| formula | space group | system | method | result |
|---|---|---|---|---|
| monoclinic Ni₃Cu₃Sn₂ | Pm, #6 | +1.5% equibiaxial strain in (001) | PET-OMat-S (machine-learned potential) | E_strain 4.101 meV/atom; average in-plane stress (tensile positive) 3.122 GPa |
| orthorhombic NiIn₄ | Ccce, #68 | +1% equibiaxial strain in (001) | SevenNet-l3i5 (machine-learned potential) | E_strain 1.009 meV/atom; average in-plane stress (tensile positive) 0.689 GPa |
| GeSc₂S₂Te₂ | - | two-dimensional structure, isotropic in-plane strain of +2% | SevenNet-0 (machine-learned potential) | E_strain 5.740 meV/atom; average in-plane stress (tensile positive) 2.326 N/m |
| monoclinic Se₃Cl₂ | P2₁/c, #14 | uniaxial strain ∥ [100]: -2.4% | PBE+D3(BJ) | E_strain 1.180 meV/atom; σ (uniaxial, tension positive) -0.604 GPa |